formula  symmetry  functional  result
C₅H₉Cl₄FeN₂  P2₁  r²SCAN+rVV10 shifted to the HSE06 gap  refractive index in the long-wavelength limit 1.71; electronic dielectric constant 2.93; index of refraction at 589 nm 1.76; long-wavelength birefringence 0.041; birefringence Δn at 589 nm 0.042; Abbe number (νd) 20
Y₆Al₂C  Fm3̄m  r2SCAN meta-GGA  unscreened intraband plasma energy 2.41 eV; position of the lowest plasmon resonance 12.78 eV; plasmonic FOM (−Re ε/Im ε) at 633 nm 0.14; solar absorptance αs (opaque) 49 %; T_vis of a 10 nm film 31 %; absorptive part ε2 of the interband dielectric function averaged from 800 to 2500 nm 28
Sr₂PdPt₄In₃  P4̄m2  r2SCAN meta-GGA  formation energy -0.72 eV/atom
La₂ZnS₄  P2₁/m  r²SCAN shifted to the HSE06 gap  b-axis refractive index at 589 nm 2.64; refractive index at 589 nm normal to the bc plane 2.73; index of refraction along c at a wavelength of 589 nm 2.79
CaY₂Pd₃Al₃  Amm2  r2SCAN meta-GGA  mean atomic volume 20.0 Å^3/atom
CsBiSiS₄  P2₁/c  r²SCAN+rVV10  elastic modulus c44 12.2 GPa; elastic modulus c55 19.1 GPa; elastic modulus c66 10.2 GPa; elastic modulus c15 0.6 GPa; elastic modulus c25 -2.1 GPa; elastic modulus c35 -12.3 GPa
KY₂OsO₆  P2₁/c  r2SCAN meta-GGA  ⟨q_Bader⟩(K) 0.81 e; ⟨q_Bader⟩(Y) 2.24 e; ⟨q_Bader⟩(Os) 2.34 e; ⟨q_Bader⟩(O) -1.27 e
Rb₄IBr₂Cl  Imma  r²SCAN+rVV10  mean atomic volume 41.1 Å^3/atom
V₂RuPt₂  C2/m  r2SCAN meta-GGA  ρ × λ (worst axis) 25.0 ×10⁻¹⁶ Ω m²
YTaFe₄  F4̄3m  r2SCAN meta-GGA  L* 81; a* coordinate in CIELAB color space 2; colour coordinate b* 2; CIE 1976 a,b chroma 3
NaLi2VSe4  I-42m  r²SCAN+rVV10  ⟨V_Bader⟩(Na) 11.0 Å3; ⟨V_Bader⟩(Li) 3.9 Å3; ⟨V_Bader⟩(V) 10.8 Å3; ⟨V_Bader⟩(Se) 41.9 Å3
CaNi₃P₂  C2/m  r2SCAN meta-GGA  ratio of absorption cross-section to particle volume for a small sphere suspended in water at wavelengths of 400 to 700 nm 21 μm²/μm³; ratio of absorption cross-section to particle volume for a small sphere suspended in water at wavelengths of 700 to 1350 nm 5.7 μm²/μm³
Nb2SiSe4  P21/c  r²SCAN with spin–orbit coupling  hole-band spin splitting 0.00 meV; valence-band spin-splitting constant 0.00 eV Å; conduction-band spin splitting Δc 0.00 meV; linear spin-splitting coefficient of the conduction band 0.00 eV Å
BaAgGa₂Al  I4̄m2  r2SCAN meta-GGA  interband ε2 at 3 eV 13; interband ε2 at 5 eV 6.0
Ba₇H₁₂At₂  P6̄  r2SCAN meta-GGA  splitting of the top two valence bands 0.00 eV
Y6Mg5Sn  Cmmm  r2SCAN meta-GGA  theoretical E_gap 0.00 eV
CdGa₂Br₂Cl₆  P3̄  HSE06 hybrid DFT  theoretical E_gap 3.23 eV
TlCuAsO₄  C2/c  r2SCAN meta-GGA  n-type DOS effective mass 9.8 mₑ; effective density of states in the conduction band at 300 K 7.7e+20 cm⁻³; gap to the next-higher conduction band in the same spin channel 0.00 eV; mh* 4.4 mₑ; m*_DOS,h 7.8 mₑ; VB effective density of states at 300 K 5.4e+20 cm⁻³
Li₂AgMnCl₆  P1  r²SCAN+U  ωp 0.96 eV; RMS Fermi velocity 2.28 ×10⁵ m/s; ρ·λ 126 ×10⁻¹⁶ Ω m²; smallest principal plasma frequency 0.77 eV; max. plasma freq. 1.10 eV; ρλ product along the best axis 98.6 ×10⁻¹⁶ Ω m²
MgTiZn₂  P4/mmm  r2SCAN meta-GGA  Ti 3d partial density of states at the Fermi level per eV per Ti atom 0.81; Zn 3d partial density of states at the Fermi level per eV per Zn atom 0.008
CaY₂Zn₂  Cmcm  r2SCAN meta-GGA  ωp 2.94 eV; RMS Fermi velocity 3.52 ×10⁵ m/s; ρ·λ 21.6 ×10⁻¹⁶ Ω m²; smallest principal plasma frequency 1.88 eV; max. plasma freq. 3.89 eV; ρλ product along the best axis 14.1 ×10⁻¹⁶ Ω m²
Ba₄GaSn₃  Pmm2  r2SCAN meta-GGA  ⟨V_Bader⟩(Ba) 33.2 Å3; ⟨V_Bader⟩(Ga) 40.0 Å3; ⟨V_Bader⟩(Sn) 46.5 Å3
Ba2GeO4  P21/m  r2SCAN meta-GGA  formation energy -2.65 eV/atom
LaNiAs  P63/mmc  r2SCAN meta-GGA  ωp 2.44 eV; RMS Fermi velocity 3.94 ×10⁵ m/s; ρ·λ 33.6 ×10⁻¹⁶ Ω m²; smallest principal plasma frequency 1.58 eV; max. plasma freq. 2.77 eV; ρλ product along the best axis 26.9 ×10⁻¹⁶ Ω m²
Li₄SrSb₂  R3̄m  r²SCAN shifted to the HSE06 gap  theoretical optical absorption onset relative to Eg 1.14 eV; direct absorption onset at α = 10 μm⁻¹ 2.48 eV; direct optical absorption coefficient α at λ = 589 nm 0.055 per μm; ideal solar conversion efficiency of a 0.5 micron thick PV cell without phonon-assisted absorption 7.1 %
FrH4I3  C2/m  r²SCAN+rVV10  formation energy -0.43 eV/atom
Y2CoIrSi4  Amm2  r2SCAN meta-GGA  yttrium 4d occupation number per atom 2.2; centroid of the occupied Y 4d PDOS (EF = 0) -2.86 eV; cobalt 3d occupation number per atom 8.1; centroid of the occupied Co 3d PDOS (EF = 0) -1.80 eV; iridium 5d occupation number per atom 8.2; centroid of the occupied Ir 5d PDOS (EF = 0) -3.51 eV
La₆Au₂ON  P2₁/c  r²SCAN+rVV10  theoretical band gap including spin-orbit coupling 0.00 eV
Ag₂CuPO₄  P1  r2SCAN meta-GGA  n-type DOS effective mass 1.1 mₑ; effective density of states in the conduction band at 300 K 3e+19 cm⁻³; energy of the next conduction band above the lowest one 3.56 eV; mh* 3.2 mₑ; m*_DOS,h 5.0 mₑ; VB effective density of states at 300 K 2.8e+20 cm⁻³
Zr₄AsN₂S  P6̄m2  r2SCAN meta-GGA  ⟨V_Bader⟩(Zr) 13.0 Å3; ⟨V_Bader⟩(As) 23.4 Å3; ⟨V_Bader⟩(N) 13.1 Å3; ⟨V_Bader⟩(S) 21.4 Å3
SrHfSi₂O₇  P2₁/c  r2SCAN meta-GGA  n-type DOS effective mass 0.48 mₑ; effective density of states in the conduction band at 300 K 8.4e+18 cm⁻³; energy of the next conduction band above the lowest one 0.37 eV; mh* 4.7 mₑ; m*_DOS,h 5.7 mₑ; VB effective density of states at 300 K 3.4e+20 cm⁻³
Na₃V(SO₄)₃  P1̄  r²SCAN+U  K0 44 GPa